Computed values

the gas-phase dissociative electron attachment e⁻ + GeFCl2 → GeFCl⁻ + Cl
functional: r²SCAN-D4//ωB97X-D3(BJ)
remark: not checked against measurements
thermodynamic threshold (T = 0 K): 0.80 eV

gas-phase dissociative ionization e⁻ + TiF4(NMe3) → TiF3(NMe3)⁺ + F + 2 e⁻
functional: r²SCAN-D4//ωB97X-D3(BJ)
remark: not checked against measurements
thermodynamic threshold (T = 0 K): 12.07 eV

gas-phase dissociative electron attachment e⁻ + AlCl2(NMe3) → AlCl(NMe3) + Cl⁻
functional: ωB97M-V//ωB97X-D3(BJ)
remark: not checked against measurements
thermodynamic threshold (T = 0 K): 0.03 eV

H⁻ formation from gaseous GaHBr2 by electron-induced ion-pair dissociation, leaving GaBr2⁺
functional: ωB97M-V//ωB97X-D3(BJ)
remark: not checked against measurements
thermodynamic threshold (T = 0 K): 10.23 eV

gas-phase dissociative ionization e⁻ + HfMe4 → HfMe3 + CH3⁺ + 2 e⁻
functional: B2GP-PLYP-D3(BJ)//ωB97X-D3(BJ)
remark: not checked against measurements
thermodynamic threshold (T = 0 K): 13.27 eV

gas-phase ion-pair formation e⁻ + ZnMe(NSi2H6) → ZnMe⁺ + NSi2H6⁻ + e⁻
functional: CCSD(T)//ωB97X-D3(BJ)
remark: not checked against measurements
thermodynamic threshold (T = 0 K): 8.53 eV

gas-phase dissociative electron attachment e⁻ + YH(NHMe)2 → YH(NHMe)⁻ + NHMe
functional: B2GP-PLYP-D3(BJ)//ωB97X-D3(BJ)
remark: not checked against measurements
thermodynamic threshold (T = 0 K): 3.16 eV

the gas-phase dissociative electron attachment e⁻ + SiHMe(OEt)2 → SiH(OEt)2⁻ + CH3
functional: PBE0-D3(BJ)//ωB97X-D3(BJ)
remark: not checked against measurements
thermodynamic threshold (T = 0 K): 2.69 eV